First-principles data

Calculations on Sr2Ag4Zn (P21/m) with DFT (r2SCAN) yield a Sr 4d partial density of states at the Fermi level per eV per Sr atom of 0.53, an Ag 4d partial density of states at the Fermi level per eV per Ag atom of 0.029 and a Zn 3d partial density of states at the Fermi level per eV per Zn atom of 0.004. Calculations on TiMo4Cr (C2/m) with DFT (r2SCAN) yield a Ti 3d partial density of states at the Fermi level per eV per Ti atom of 0.63, a Mo 4d partial density of states at the Fermi level per eV per Mo atom of 0.36 and a Cr 3d partial density of states at the Fermi level per eV per Cr atom of 0.61. With DFT (r2SCAN), we obtain for Ba3Mg3Sn8 (Immm) a Ba 5d partial density of states at the Fermi level per eV per Ba atom of 0.33, a Sn 5s partial density of states at the Fermi level per eV per Sn atom of 0.070 and a Sn 5p partial density of states at the Fermi level per eV per Sn atom of 0.35. Calculations on ZrMo2Mn9 (Cm) with DFT (r2SCAN) yield a Zr 4d partial density of states at the Fermi level per eV per Zr atom of 0.61, a Mo 4d partial density of states at the Fermi level per eV per Mo atom of 0.90 and a Mn 3d partial density of states at the Fermi level per eV per Mn atom of 0.50. Calculations on TaAu3 (P-6m2) with DFT (r2SCAN) yield a Ta 5d partial density of states at the Fermi level per eV per Ta atom of 0.84 and an Au 5d partial density of states at the Fermi level per eV per Au atom of 0.087. Calculations on MgMn6Sn6 (P6/mmm) with DFT (r2SCAN) yield a Mn 3d partial density of states at the Fermi level per eV per Mn atom of 0.51, a Sn 5s partial density of states at the Fermi level per eV per Sn atom of 0.040 and a Sn 5p partial density of states at the Fermi level per eV per Sn atom of 0.24. Calculations on CaRu2GaC (Cmcm) with DFT (r2SCAN) yield a Ca 3d partial density of states at the Fermi level per eV per Ca atom of 0.26, a Ru 4d partial density of states at the Fermi level per eV per Ru atom of 1.09, a Ga 4s partial density of states at the Fermi level per eV per Ga atom of 0.042, a Ga 4p partial density of states at the Fermi level per eV per Ga atom of 0.35 and a C 2p partial density of states at the Fermi level per eV per C atom of 0.16. With DFT (r2SCAN), we obtain for Ti4V3Co5 (Amm2) a Ti 3d partial density of states at the Fermi level per eV per Ti atom of 1.02, a V 3d partial density of states at the Fermi level per eV per V atom of 0.85 and a Co 3d partial density of states at the Fermi level per eV per Co atom of 0.69.